Computed values

Calculations on ScGaO3 (scandium gallium oxide) in R32 with LDA (remark: doubtful) yield a hole effective mass mh* harmonically averaged over directions of 1.363 m_0.

With SCAN, we obtain for SnGe2SiO8 in P2 (remark: doubtful) a hole effective mass mh* harmonically averaged over directions of 2.097 m_0.

With GGA-PBE, we obtain for MgSc2SiO6 in P-6m2 (at the lattice parameters of MgIn2SiO6) a mean NN distance of 1.918 Å and a ⟨dNN⟩ (Sc site, 3-fold coordination) of 2.068 Å.

Calculations on KNbO3 in Pm-3m (-1% biaxial strain in the (001) plane) with GGA-PBEsol yield a density ρ of 4.796 g/cm^3, a mean NN distance of 2.142 Å, a distance from niobium to the closest atom in its first coordination shell of 1.973 Å, a maximum first-shell bond length around niobium of 2.001 Å and an εzz (z normal to the (001) plane) of 0.385 %. Measurements on unstrained KNbO3 (cubic perovskite, Pm-3m) find a density of 4.634 g/cm³ (calculated from crystal structure).

Calculations on Mg3PbS4 (magnesium lead sulfide) in Pm-3m with GGA-PBE yield a formation energy of -1.1 eV/atom.

Calculations on BaSrV2O6 (barium strontium vanadium oxide) in P4/mmm with r²SCAN yield a D(EF) of 0.355 states/eV per atom.

With PET-OMAD-S (machine-learned potential), we obtain for the Au-Ag-In compound AuAg3In2 in P-6m2 (under 4 GPa) an average volume per atom of 18 Å³/atom.

Calculations on CaTiO2S in P3m1 with GGA-PBE yield a θD from the mean sound velocity of 482.2 K.